DFT results

- pristine GaSb(110), surface Sb atom (bonded to 3 Ga; level with the surface's top heavy atom; one of 6 alike): r2SCAN ΔSCF on r2SCAN+rVV10 geometries (remark: its calibration, in a metal, may not carry over; less sure, as electrons probably drifted into a level that the hole pulls down) Sb 3d5/2 core-electron binding energy (CEBE) relative to vacuum after calibration to a single measured line 532.16 eV
- gaseous tris(trimethylsilyl)antimony (Sb(SiMe3)3), Sb atom (bonded to 3 Si), free gas-phase molecule: PBEsol ΔSCF on r2SCAN+rVV10 geometries (remark: its lab check passed, but lacked some of these elements; its calibration, in a metal, may not carry over) Sb 3d5/2 core-electron binding energy (CEBE) relative to vacuum after calibration to a single measured line 533.05 eV